According to hybrid DFT (HSE06), the Ge_{Zr}-Sc_{Zr} complex in baddeleyite (ZrO2) (charge 0, spin 1/2, about C1 symmetry, nucleus: Zr with 7 O at 2.04 to 2.32 Å, 3.68 Å from the atom with the most spin) (remark: a lower, rearranged state exists; the isotropic part is numerically unsure by about 3 MHz; the isotropic part lacks core polarization) has a ⁹¹Zr isotropic hyperfine coupling constant of 2.40 MHz.

According to PBEsol on HSE06 geometries, the C_{O}-Si_{Hf} complex in ordered Hf0.5Zr0.5O2 (No. 7) (polar orthorhombic phase, Hf and Zr in alternate (001) planes, charge +1, spin 1/2, on the O site with 2 Hf and 1 Zr at a mean 2.11 Å, about C1 symmetry, nucleus: Zr with 7 O at 2.09 to 2.26 Å, 3.12 Å from the atom with the most spin) (remark: the isotropic part is numerically unsure by about 3 MHz; the isotropic part lacks core polarization) has a ⁹¹Zr isotropic hyperfine coupling constant of -16.4 MHz.